Calculated properties

crystal, case, theory, remark, result
Mo(CO)6 on α-cristobalite SiO2(101) with 4.9 single silanols per nm², "molecular adsorption, coverage 0.61 nm⁻²", r2SCAN+rVV10, -, "surface deformation energy 0.02 eV; deformation energy of the adsorbate 0.01 eV; adsorbate-slab interaction energy, excluding deformation energies -0.59 eV; nonlocal dispersion component of E_ads -0.37 eV"
"aniline adsorbed on fluorinated rutile TiO2(110), with 5.2 terminal F and 5.2 bridging F per nm²", "coverage 0.87 per nm², intact", r2SCAN+rVV10, "the gap nearly closes, so it's sensitive to the cell and method; the surface is metastable, as it has a lower form", "surface deformation energy 0.32 eV; deformation energy of the adsorbate 0.10 eV; adsorbate-slab interaction energy, excluding deformation energies -1.57 eV; nonlocal dispersion component of E_ads -0.39 eV"
HfCl4 on hydroxylated monoclinic HfO2(001) with 7.6 bridging OH per nm², "molecular adsorption, coverage 0.95 nm⁻²", r2SCAN+rVV10, "partly dissociated, with a bond stretched by over 18%", "surface deformation energy 1.99 eV; deformation energy of the adsorbate 2.79 eV; adsorbate-slab interaction energy, excluding deformation energies -7.64 eV; nonlocal dispersion component of E_ads -0.66 eV; ΔE_ZPE on adsorption 0.03 eV; maximum harmonic frequency of the adsorbate 371 cm^-1"
CH4 adsorbed at the a-Al2O3 surface with an F density of 7.2 per nm², "molecular adsorption, coverage 0.90 nm⁻²", r2SCAN+rVV10, "one small patch, and a learned potential made the glass; the surface is metastable, as it has a lower form", "surface deformation energy 0.04 eV; deformation energy of the adsorbate 0.02 eV; adsorbate-slab interaction energy, excluding deformation energies -0.34 eV; nonlocal dispersion component of E_ads -0.11 eV; ΔE_ZPE on adsorption 0.05 eV; maximum harmonic frequency of the adsorbate 3172 cm^-1"
"TiN(111) with a full layer of O in place of the next N layer, with adsorbed GeH4", "molecular adsorption, coverage 1.08 nm⁻²", r2SCAN+rVV10, an idealized termination, "surface deformation energy 0.00 eV; deformation energy of the adsorbate 0.00 eV; adsorbate-slab interaction energy, excluding deformation energies -0.22 eV; nonlocal dispersion component of E_ads -0.16 eV; ΔE_ZPE on adsorption 0.02 eV; maximum harmonic frequency of the adsorbate 2166 cm^-1"
"aniline adsorbed on Si(111), with one H on each top Si atom", "molecular adsorption, coverage 0.87 nm⁻²", r2SCAN+rVV10, -, "surface deformation energy 0.00 eV; deformation energy of the adsorbate 0.00 eV; adsorbate-slab interaction energy, excluding deformation energies -0.40 eV; nonlocal dispersion component of E_ads -0.28 eV"
HfBr4/β-Si3N4(0001) adsorption system with site densities of 6.0 per nm² for NH2 and 6.0 per nm² for NH, "molecular adsorption, coverage 0.67 nm⁻²", r2SCAN+rVV10, -, "surface deformation energy 0.80 eV; deformation energy of the adsorbate 1.72 eV; adsorbate-slab interaction energy, excluding deformation energies -3.81 eV; nonlocal dispersion component of E_ads -0.50 eV; ΔE_ZPE on adsorption 0.01 eV; maximum harmonic frequency of the adsorbate 250 cm^-1"
Zr(NMe2)4 adsorbed on bare monoclinic ZrO2(-111), "molecular adsorption, coverage 0.75 nm⁻²", r2SCAN+rVV10, "at best metastable, as a reacted form is lower in r2SCAN+rVV10", "surface deformation energy 1.29 eV; deformation energy of the adsorbate 2.37 eV; adsorbate-slab interaction energy, excluding deformation energies -7.35 eV; nonlocal dispersion component of E_ads -1.12 eV"